Ba4N2HI (space group R-3m) / r2SCAN (remark: without LO-TO splitting) / maximum zone-center phonon frequency (no LO-TO splitting): 714 cm⁻¹